DFT results

[PET-OMATPES, in a cluster expansion on structures that the potential relaxed and DFT didn't] LiMg2Ni2Sb2 in R3m, #160, pair: Li Mg (remark: or higher): complete disordering temperature (MLIP-based cluster expansion) = 4000 K
[PET-MAD, in a cluster expansion on structures that the potential relaxed and DFT didn't] Al2OsTc in P4/mmm, #123, pair: Os Tc (remark: or higher, for two elements that lie mostly apart): complete disordering temperature (MLIP-based cluster expansion) = 4000 K